diamond cubic Si (space group Fd-3m), interstitial Pt, charge +1, spin 1/2, about C2h symmetry, nucleus: Si with 4 Si at 2.36 to 2.37 Å, 5.96 Å from the atom with the most spin, mean of 4 alike by PBEsol on HSE06 geometries (remark: probably depends on the cell's size) => net spin on the atom (in its Voronoi cell) 0.011 electrons
zinc-blende GaAs (space group F-43m), vacancy of As next to interstitial H, charge +1, spin 1/2, about Cs symmetry, nucleus: Ga with 4 As at 2.45 to 2.46 Å, 4.08 Å from the atom with the most spin by DD-PBE0 on HSE06 geometries (remark: this charge is never the stable one) => net spin on the atom (in its Voronoi cell) 0.026 electrons
4H-silicon carbide (space group P6₃mc, no. 186), Cᵢ defect, 4H polytype, charge -1, spin 1/2, about Cs symmetry, nucleus: Si with 4 C at 1.78 to 1.90 Å, 2.53 Å from the atom with the most spin, mean of 2 alike by PBEsol on HSE06 geometries => net spin on the atom (in its Voronoi cell) 0.037 electrons
monoclinic hafnia, In_Hf–v_O pair, charge -2, spin 1/2, on the O site with 3 Hf at a mean 2.08 Å, about C1 symmetry, nucleus: Hf with 7 O at 2.04 to 2.26 Å, 3.57 Å from the atom with the most spin by DD-PBE0 on HSE06 geometries => net spin on the atom (in its Voronoi cell) 0.009 electrons
m-zirconium dioxide, N_O–Hᵢ pair, charge -1, spin 1/2, on the O site with 3 Zr at a mean 2.09 Å, about C1 symmetry, nucleus: Zr with 7 O at 2.09 to 2.27 Å, 3.3 Å from the atom with the most spin by DD-PBE0 on HSE06 geometries (remark: this charge is never the stable one) => net spin on the atom (in its Voronoi cell) 0.168 electrons
Si2N2O (space group Cmc21), B on Si's site, charge +1, spin 1, about C1 symmetry, nucleus: Si with 1 O at 1.61 Å and 3 N at 1.69 to 1.80 Å, 4.28 Å from the atom with the most spin by HSE06 => net spin on the atom (in its Voronoi cell) -0.003 electrons, net s spin on the atom (in its PAW sphere) -0.003 electrons, net p spin on the atom (in its PAW sphere) -0.008 electrons, net d spin on the atom (in its PAW sphere) 0.003 electrons
α-aluminum oxide (space group R3̄c, no. 167), Wᵢ defect, charge +1, spin 1/2, about Ci symmetry, nucleus: Al with 6 O at 1.83 to 2.01 Å, 2.86 Å from the atom with the most spin, mean of 2 alike by DD-PBE0 on HSE06 geometries => net spin on the atom (in its Voronoi cell) 0.004 electrons
zinc-blende InP (space group F-43m), vacancy of In next to a vacancy of P, charge +1, spin 1/2, about Cs symmetry, nucleus: In with 4 P at 2.52 to 2.62 Å, 6.36 Å from the atom with the most spin, mean of 2 alike by r²SCAN on HSE06 geometries => net spin on the atom (in its Voronoi cell) 0.009 electrons